DFT results

## HfRh3 (Pm-3m)
r2SCAN results
plasma frequency ωp: 6.05 eV
root-mean-square Fermi velocity: 5.13 ×10⁵ m/s
figure of merit ρ0λ: 7.43 ×10⁻¹⁶ Ω m²

## monoclinic Zr2Ti4Au3N3 (C2/c)
r2SCAN results
Ti–N nearest-neighbor distance: 2.07 Å
Zr–N nearest-neighbor distance: 2.30 Å
Ti–Au nearest-neighbor distance: 2.82 Å

## Na3PrCl6 (R3)
r2SCAN+rVV10 results
E_form: -2.34 eV per atom

## tetragonal Mg6AlSn (P4/mmm)
r2SCAN results
Mg–Al nearest-neighbor distance: 3.07 Å
minimum Mg–Mg interatomic distance: 3.07 Å
Mg–Sn nearest-neighbor distance: 3.12 Å

## monoclinic CH2ClHgN5 (P2_1/c)
r2SCAN+rVV10 results
number of 5d electrons per mercury atom in filled states: 9.8
Hg 5d-band center vs. VBM (occupied states): -5.63 eV
number of 2p electrons per carbon atom in filled states: 2.0
C 2p-band center vs. VBM (occupied states): -6.88 eV
number of 2p electrons per nitrogen atom in filled states: 3.6
N 2p-band center vs. VBM (occupied states): -5.11 eV

## monoclinic Sc6SiP2Te3 (C2/m)
r2SCAN results
perceptual lightness L*: 67
colour parameter a*: 3
b* coordinate in CIELAB colour space: 2
CIE 1976 a,b chroma: 3

## orthorhombic LaY (Pmmn)
r2SCAN results
E_form: 0.03 eV per atom

## monoclinic C12H13IN2O4 (P2_1)
r2SCAN+rVV10 results
mean atoms-in-molecules (AIM) charge on C: 0.30 e
mean atoms-in-molecules (AIM) charge on H: 0.32 e
mean atoms-in-molecules (AIM) charge on O: -1.27 e
mean atoms-in-molecules (AIM) charge on N: -1.36 e
mean atoms-in-molecules (AIM) charge on I: 0.09 e

## tetragonal Mg2Ni5GaB2 (P4/mbm)
r2SCAN results
reflectivity (450 nm): 46 %
reflectivity (550 nm): 53 %
reflectivity (633 nm): 55 %
reflectivity (650 nm): 55 %

## Pd3Ge (Immm)
r2SCAN results
G-modulus: 34.2 GPa
tensile modulus: 95.9 GPa
Poisson's coefficient ν: 0.40
crystallographic density Dx: 10.9 g cm⁻³
modulus of hydrostatic compression: 160 GPa
universal anisotropy index A^U: 7.8

## hexagonal YScGe (P-62m)
r2SCAN results
absorption cross section per particle volume (C_abs/V) for a small sphere immersed in water, 400 to 700 nm: 14 μm²/μm³
absorption cross section per particle volume (C_abs/V) for a small sphere immersed in water, 700 to 1350 nm: 4.5 μm²/μm³

## triclinic TlH3As4O12 (P1)
r2SCAN results
energy above the convex hull: 0.0 meV atom⁻¹
atomisation energy per atom: 3.94 eV per atom
crystallographic density Dx: 4.61 g cm⁻³
ΔEf with SOC: -1.194 eV per atom

## orthorhombic CrO(OH) (Pmn2_1)
r2SCAN+U results
electric field gradient (EFG) Vzz at chromium nuclei: -0.56 ×10²¹ V/m²
EFG asymmetry parameter η at the Cr site: 0.66
unsigned quadrupole coupling constant (QCC) of Cr: 2.03 MHz
highest-frequency Cr NQR line: 1.09 MHz
electric field gradient (EFG) Vzz at hydrogen nuclei: 1.81 ×10²¹ V/m²
EFG asymmetry parameter η at the H site: 0.10

## orthorhombic SrPtCu2 (Pmmn)
r2SCAN results
minimum Cu–Cu interatomic distance: 2.51 Å
Pt–Cu nearest-neighbor distance: 2.52 Å
Sr–Cu nearest-neighbor distance: 3.05 Å

## rhombohedral Ca3LaIn4 (R-3m)
r2SCAN results
imaginary part of the dielectric constant due to interband transitions at 3 eV: 7.8
imaginary part of the dielectric constant due to interband transitions at 5 eV: 4.9

## Ca4ZnGa (P4/mmm)
r2SCAN results
reflectivity (450 nm): 52 %
reflectivity (550 nm): 71 %
reflectivity (633 nm): 71 %
reflectivity (650 nm): 72 %